non-crystalline In–Ga–Zn oxide with [In]:[Ga]:[Zn] = 1:1:4, O atom (bonded to 4 Zn; 2.64 Å from the defect) at interstitial H (charge -1; as H on metal; nearest metals Zn at 1.7 Å, Zn at 1.8 Å, Zn at 2.4 Å, Zn at 2.6 Å and Zn at 2.6 Å) by LAK on r2SCAN geometries (remark: such values missed their lab check; a learned potential made the glass; usually not the lowest form at this charge) => ¹⁷O QCC (C_Q) 2.91 MHz
bare Ru(0001) versus amorphous Si2N2O with 1.7 NH2, 3.4 OH and 3.4 NH per nm², initial uptake of tricarbonyl(trimethylenemethane)ruthenium after the inhibitor (dimethylamino)trimethylsilane (100 Pa; a layer with a one-molecule gap in each cell wherever it stays), precursor at 10 Pa by transition-state theory on r2SCAN+rVV10 (no better than guessing on published processes) (remark: this method missed its lab check on sticking probabilities; first steps on ideal surfaces, not a film's selectivity; one patch of a glass that a learned potential made; the slab has a lower form; this approach missed its lab check on selectivity; uptake on Ru(0001) may be too high; uptake on Si2N2O may be too low) => lg of the substrate-to-substrate uptake rate ratio, Ru(0001) divided by Si$_{2}$N$_{2}$O, T = 150 °C 20.1, lg of the substrate-to-substrate uptake rate ratio, Ru(0001) divided by Si$_{2}$N$_{2}$O, T = 250 °C 17.0, lg of the substrate-to-substrate uptake rate ratio, Ru(0001) divided by Si$_{2}$N$_{2}$O, T = 350 °C 14.9
monoclinic NbCuTe$_{2}$ [P2$_{1}$/m], r2SCAN structure, axes b < a < c by LAK => resistivity-mean free path product ρλ in the constant-λ approximation (from the orientationally averaged conductivity) 41.9 ×10⁻¹⁶ Ω m²
amorphous InGaZnO$_{4}$ quenched at 3 K/ps, Zn atom (bonded to 5 O; to 4 O without the defect; 2.61 Å from the defect) at interstitial H (charge -1; as a hydroxyl; nearest metals Ga at 2.4 Å, Zn at 2.5 Å, Zn at 2.6 Å, In at 2.7 Å and In at 2.8 Å) by r²SCAN (remark: such values missed their lab check; a learned potential made the glass; metals trap two of the electrons, and in HSE06 such forms are almost never as stable as charge +1; includes a lasting rearrangement of the glass) => zinc-67 quadrupolar coupling C_Q 23.3 MHz, asymmetry parameter η of the electric field gradient tensor 0.47
non-crystalline In–Ga–Zn oxide with [In]:[Ga]:[Zn] = 5:1:3, In atom (bonded to 5 O and 1 H; to 5 O without the defect; 1.90 Å from the defect) at interstitial H (charge -1; as H on metal; nearest metals Zn at 1.7 Å, In at 1.9 Å, In at 2.9 Å, Zn at 3.1 Å and In at 3.5 Å) by HSE06 on r2SCAN geometries (remark: such values missed their lab check, which had only other elements; a learned potential made the glass; usually not the lowest form at this charge; includes a lasting rearrangement of the glass) => quadrupole coupling constant C_Q of ¹¹⁵In 218 MHz
gas-phase formation of the bare Ru⁺ ion via e⁻ + Ru(NH$_{2}$) → Ru⁺ + NH$_{2}$ + 2e⁻ by PBE0-D3(BJ)//ωB97X-D3(BJ) (remark: not checked against measurements; an atom's spin-orbit lowering may be too small) => 0 K thermochemical threshold energy 9.93 eV
amorphous Si$_{3}$N$_{4}$ with 4.3×10¹⁴ cm⁻² NH$_{2}$ and 4.3×10¹⁴ cm⁻² NH, reaction [C5H7O2]* + Hf(MeCp)2Me(OMe) → Me* + [C5H7O2]Hf(MeCp)2(OMe) (Hf(MeCp)2Me(OMe) = methoxo(methyl)bis(methylcyclopentadienyl)hafnium) at a full inhibitor layer of acetylacetone (enol) (bound by Hacac + NH2* → C5H7O2* + NH3; 3.4 per nm²), less one molecule per cell,, 1.16 nm² cell by ωB97M-V//r2SCAN+rVV10 (remark: not checked against measurements; a higher saddle may lie on the way; an unconfirmed saddle; its edge-sharing tetrahedra may be unusually reactive; one patch of a glass that a learned potential made; the slab has a lower form) => saddle-point energy relative to the isolated reactants 2.43 eV, activation barrier relative to the adsorbed state 3.52 eV
gaseous ZrCp(NMe2)⁻, quartet, anion of: (cyclopentadienyl)(dimethylamido)zirconium by PBE0-D3(BJ)//ωB97X-D3(BJ) (remark: a ground state's spin is unsure) => E$_{el}$(doublet) − E$_{el}$(quartet) 0.07 eV
antipolar orthorhombic (Pbca) ZrO2 with Lu on 3.12% of the cation sites and Ta on 3.12% of the cation sites, stress-free, one quasi-random Zr30LuTaO64 cell by DFT-LDA (remark: not checked against measurements) => pseudocubic short-axis length 4.986 Å, intermediate-length cell edge in the pseudocubic setting 5.031 Å, length of the longest pseudocubic cell edge 5.210 Å
amorphous HfO$_{2}$/amorphous InGaZn$_{4}$O$_{7}$ heterostructure, O atom (bonded to 2 Ga at 1.87 to 1.94 Å and 2 Zn at 2.09 to 2.21 Å; 5.1 Å into the amorphous InGaZn4O7 from the interface) in a stack by r2SCAN ΔSCF on HSE06 geometries (remark: atoms' shifts narrowly missed their lab check; one small model of the interface) => O 1s chemical shift from the average binding energy in the bulk-like region of the amorphous InGaZn$_{4}$O$_{7}$ 1.12 eV
cubic CoSi$_{2}$ [Fm$\bar{3}$m], freestanding 1.24-nm-thick (100)-oriented thin film, 9 atomic layers, both faces Si-terminated, with 7.1 Cl atoms/nm² adsorbed in an ordered layer on the top face, 300 K, current along [011], by projection on atomic spheres by r²SCAN => fraction of the ballistic conductance carried by the adsorbed Cl atoms 1.4 %, ballistic conductance projected onto layer 1 from the top (Si), normalised to the total 8.1 %, ballistic conductance projected onto layer 2 from the top (Co), normalised to the total 18.5 %, ballistic conductance projected onto layer 3 from the top (Si), normalised to the total 4.1 %, ballistic conductance projected onto layer 4 from the top (Co), normalised to the total 13.5 %, ballistic conductance projected onto layer 5 from the top (Si), normalised to the total 4.1 %
Ru(0001) (clean surface), N atom (in C6H18N3Ti; bonded to 2 C and Ti) of the adsorbed product of the step Ti(NMe2)4 → Ti(NMe2)3* + NMe2*, coverage 0.99 per nm² by r2SCAN ΔSCF on r2SCAN+rVV10 geometries (remark: its lab check passed, but had no case like this; the product may have lower forms; the hole is probably overscreened in this small cell) => binding energy E$_{b}$ of the nitrogen 1s level with respect to the Fermi energy after calibration to one experimental line 397.81 eV
reaction cyclo[C(CH2CH3)CH2CHCHCHCH]* → PhEt* + H* on Mo(110), PhEt: ethylbenzene by rev-vdW-DF2 => carbon-hydrogen distance in the activated complex (bond being broken) 1.43 Å, abs(ν$_{imag}$) at the TS, rigid slab 852 1/cm, q$_{ads}$(TS), net Bader charge -1.07 e, ZPE correction to the forward barrier -0.10 eV
gaseous Rh(acac)(cod), name: (acetylacetonato)(1,5-cyclooctadiene)rhodium by ωB97M-V//ωB97X-D3(BJ) => energy change of the cation on relaxation from the neutral geometry -0.27 eV
bare Cu(111), reaction Ru(dmbd)(CO)3 → Ru(CO)3* + dmbd* (Ru(dmbd)(CO)3 = tricarbonyl(2,3-dimethylbutadiene)ruthenium) at a full inhibitor layer of 3-hexyne (bound by hexyne → C6H9* + ½ H2; 2.7 per nm²), less one molecule per cell,, 1.48 nm² cell by r2SCAN+rVV10 (remark: an unconfirmed saddle; the inhibitors move aside, over an unknown barrier) => QTAIM charge of the reacting Cu atom at the transition state -0.01 e, QTAIM charge of the reacting Ru atom at the transition state 0.74 e
bare Cu(111) vs. a-HfO$_{2}$ (6.7 OH/nm²), initial uptake of tetrakis(tert-butoxo)hafnium after the inhibitor acetylacetone (enol) (100 Pa; a layer with a one-molecule gap in each cell wherever it stays), precursor at 10 Pa by transition-state theory on optB88-vdW//r2SCAN+rVV10 (no better than guessing on published processes) (remark: r2SCAN+rVV10 missed its lab check on sticking probabilities; first steps on ideal surfaces, not a film's selectivity; one patch of a glass that a learned potential made; this approach missed its lab check on selectivity; uptake on Cu(111) may be too high; uptake on HfO2 is rough) => lg of the substrate-to-substrate uptake rate ratio, Cu(111) divided by HfO$_{2}$, T = 150 °C 18.4
reaction Al(C2H5)2(EtCp)* → Al(C2H5)2* + (EtCp)* on Al/Ir-terminated IrAl(110) by optB88-vdW//rev-vdW-DF2 (remark: this method puts whole depositions too far uphill) => reaction energy with each species adsorbed separately 0.06 eV
non-crystalline In–Ga–Zn oxide with [In]:[Ga]:[Zn] = 2:1:3, In atom (bonded to 6 O; 3.85 Å from the defect) at an O vacancy holding two H (charge 0; as two H on metals; the missing O was bonded to 1 In, 1 Ga and 2 Zn; nearest metals Ga at 1.9 Å, Zn at 2.1 Å, Zn at 2.1 Å, In at 2.4 Å and Zn at 3.3 Å) by HSE06 on r2SCAN geometries (remark: such values missed their lab check, which had only other elements; a learned potential made the glass) => quadrupole coupling constant C_Q of ¹¹⁵In -276 MHz
aqueous half-reaction [MoO2F3(OH)]²⁻ + e⁻ ⇌ [MoO2F3(OH)]³⁻ by r2SCAN-D4/SMD//B3LYP-D4 with no outer waters and a literature proton hydration energy (remark: the same calculation in ωB97M-V/SMD missed its lab check; the method's mean absolute error on like measurements is 0.26 V) => standard-state reduction potential referenced to SHE -1.68 V
cubic AlRu [Pm$\bar{3}$m], substitutional Ge on the Ru site (GeRu) by RPBE (remark: not checked against measurements) => ΔE$_{f}$ relative to the most stable Ge site (Ru-rich limit set by E$_{f}$ = 0 for a native defect) 2.34 eV, ΔE$_{f}$ relative to the most stable Ge site (Al-rich limit set by E$_{f}$ = 0 for a native defect) 0.25 eV, E$_{f}$ − E$_{f}$,min for Ge sites at mid-range chemical potentials 1.30 eV
orthorhombic TiSi$_{2}$ [Fddd], substitutional Ge on the Ti site (GeTi) by optB86b-vdW on r2SCAN geometries (remark: not checked against measurements) => defect formation energy of dissolved Ge, chemical potentials fixed by bulk Ge and bulk Ti 4.54 eV
glassy SiO$_{2}$, one N2 molecule, at one cell's bottleneck, in a ring of 7 Si and 7 O atoms, centred 2.08 Å from the nearest atom of the undisturbed glass, closest contact N to O 2.65 Å by r2SCAN on r2SCAN+rVV10 geometries (remark: not checked against measurements; a learned potential made the glass) => activation energy of permeability (peak of the lowest-barrier path across the glass, gas-phase reference) 1.07 eV, diffusion barrier (highest point on the lowest-barrier path through the glass, relative to the lowest-energy site) 1.12 eV
gas-phase EI fragmentation HfF$_{4}$(PH$_{3}$) + e⁻ → [HfF$_{3}$(PH$_{3}$)]⁺ + F + 2e⁻ by B2GP-PLYP-D3(BJ)//ωB97X-D3(BJ) (remark: not checked against measurements) => 0 K thermochemical threshold energy 13.00 eV
solution-phase oxidation by HO$_{2}$⁻ of the Si–Si linkage in SiH(SiH$_{3}$)F–SiH$_{3}$ (a cluster mimicking silicon, with water as solvent), 3 further explicit waters, etchant at 1 mol/L, multistep oxidation by LC-ωPBE-D3(BJ)/SMD//B3LYP-D4 (remark: this method missed its lab check; the change with temperature is unreliable; rough, as its top isn't a saddle) => log10 of the per-bond transition state theory rate in s⁻¹ at 80 °C in 1 M etchant 5.5
gas-phase ligand exchange between CoCl$_{2}$ and Al(CH$_{3}$)$_{3}$ to form Co(CH$_{3}$)Cl and Al(CH$_{3}$)$_{2}$Cl by collision-limit rate theory on CCSD(T)//ωB97X-D3(BJ) (remark: not checked against measurements; no saddle was found, and the real rate may be far lower; the pair may be trapped as a complex) => log10 rate constant (upper bound, cm3 molecule-1 s-1, 100 °C, high-P limit) -9.5, log10 rate constant (upper bound, cm3 molecule-1 s-1, 200 °C, high-P limit) -9.4, log10 rate constant (upper bound, cm3 molecule-1 s-1, 300 °C, high-P limit) -9.4, log10 rate constant (upper bound, cm3 molecule-1 s-1, 400 °C, high-P limit) -9.4
an isolated pair of neutral Li and Na atoms, lowest electronic state found, relative to the separate atoms by scalar-relativistic PBE0 (remark: not checked against measurements) => pair potential V(r) at r = 0.05 Å 6910.1 eV, pair potential V(r) at r = 0.07 Å 4445.1 eV, pair potential V(r) at r = 0.1 Å 2684.7 eV, pair potential V(r) at r = 0.125 Å 1902.1 eV, pair potential V(r) at r = 0.15 Å 1403.5 eV, pair potential V(r) at r = 0.2 Å 829.9 eV
aqueous-phase reaction of HCl with Si(OH)$_{3}$-SiH$_{3}$ (Si cluster model) that breaks the Si-Si bond, 3 further explicit waters, etchant at 1 mol/L, its parts already together, direct path with no adduct by DLPNO-CCSD(T)/CBS//B3LYP-D4 plus ωB97M-V/SMD solvation (remark: this method missed its lab check; the change with temperature is unreliable) => log10 of the reaction rate per bond in 1/s from the Eyring equation at 80 °C with the preassociated etchant complex at 1 M -7.6
polar orthorhombic (Pca21) ZrO$_{2}$, clamped to the polar phase's (001) plane at 0% biaxial strain, in its own lowest orientation by HSE06 on r2SCAN+rVV10 geometries (remark: not checked against measurements) => energy referenced to the polar Pca21 film 0.0 meV per formula unit
cubic Y$_{2}$O$_{3}$, substitutional Mg on the Y site (MgY), on the 24d site with 6 O neighbours at a mean 2.28 Å by DD-RSH-CAM (remark: a charge may not be stable; this method missed its lab check on levels) => FWHM at 300 K of the luminescence from electron capture by a centre of charge 0 0.74 eV
non-crystalline In–Ga–Zn oxide with [In]:[Ga]:[Zn] = 3:1:1, O atom (bonded to 2 In and 1 Zn; 3.21 Å from the defect) at an O vacancy (charge +2; the missing O was bonded to 3 In; nearest metals In at 2.6 Å, In at 2.6 Å, In at 2.7 Å, In at 3.1 Å and In at 3.5 Å) by LAK on r2SCAN geometries (remark: such values missed their lab check; a learned potential made the glass) => ¹⁷O QCC (C_Q) 3.82 MHz
gaseous Mg(NH2)(NEtMe), name: amido(ethylmethylamido)magnesium by ωB97M-V without VV10//ωB97X-D3(BJ) (remark: not checked against measurements) => average static electronic dipole polarizability 12.3 Å³
dissociative electron attachment to gas-phase ZrHF$_{3}$ yielding ZrHF$_{2}$⁻ + F by r2SCAN-D4//ωB97X-D3(BJ) (remark: not checked against measurements) => 0 K thermochemical threshold energy 5.98 eV